## CdInAlO4 (Imma), Cu replacing Cd, 1 out of 4
DFT (PBE) results
lattice constant a: 6.012 Å
lattice constant b: 6.460 Å
lattice constant c: 8.945 Å
mean distance from the doped site to its 4 nearest neighbours: 2.161 Å
change in volume per atom: -1.316 %